amorphous InGaZnO4 of low density (5.53 g/cm³), H atom (neighbours Zn at 1.69 Å (which has 3 O), In at 2.21 Å (5 O); nearest O at 2.69 and 2.71 Å) at an O vacancy holding one H (charge 0; as H on metal; the missing O was bonded to 1 In, 1 Ga and 1 Zn; nearest metals Zn at 1.8 Å, In at 2.4 Å, Ga at 2.8 Å, In at 3.2 Å and Zn at 3.4 Å) by LAK on r2SCAN geometries (remark: not checked against measurements; a learned potential made the glass; it may ionize in a larger cell; this form is never the stable one in HSE06) => isotropic ¹H hyperfine coupling 31.5 MHz, principal ¹H hyperfine value (smallest in size) 29.7 MHz, principal ¹H hyperfine value (middle in size) 30.2 MHz, principal ¹H hyperfine value (largest in size) 34.7 MHz